First-principles data

At the LDA level, a sheet of TaSe2 (-3% uniaxial strain along a shortest lattice vector) shows a work function Φ of 5.60 eV. At the vdW-DF-C09 level, TaNbCN (P6_3mc, No. 186) (+1.6% isotropic strain within the (0001) plane) shows a cell volume per atom of 11.3 A^3/atom. At the PBEsol level, Al4Sb3P (P-43m) (+1% uniaxial strain along [111]) (remark: doubtful) shows a static relative permittivity of 13.1. According to MACE-MPA-0 (machine-learned potential), IrAl2 (I4/mmm) has a cell volume per atom of 14.3 A^3/atom.